r2SCAN+rVV10 predicts that cubic CdSeO4 [No. 216] (at a pressure of 1.5 GPa) has a mean electron mass of 0.38 m_e.